Calculated properties

We ran r²SCAN+rVV10 on Sr2AuBi (space group Fm-3m) and found that its D_calc is 7.80 g cm⁻³, its decomposition energy ΔEd (compound minus competing phases) is 39 meV per atom and its cohesion energy is 3.53 eV per atom.
We ran r²SCAN+U on CdCuF7Ra (space group P2_1/c) and found that its D_calc is 6.20 g cm⁻³ and its decomposition energy ΔEd (compound minus competing phases) is -34 meV per atom.
When CuTeY2 (space group Cmcm) is calculated with r2SCAN meta-GGA, the D_calc is 5.99 g cm⁻³, the decomposition energy ΔEd (compound minus competing phases) is 48 meV per atom, the cohesion energy is 4.47 eV per atom and the electronic density of states at the Fermi level N(EF) is 0.46 per eV per atom.
When GeSiTh2 (space group Pmc2_1) is calculated with r2SCAN meta-GGA, the D_calc is 9.32 g cm⁻³, the decomposition energy ΔEd (compound minus competing phases) is 64 meV per atom, the cohesion energy is 5.85 eV per atom and the electronic density of states at the Fermi level N(EF) is 0.46 per eV per atom.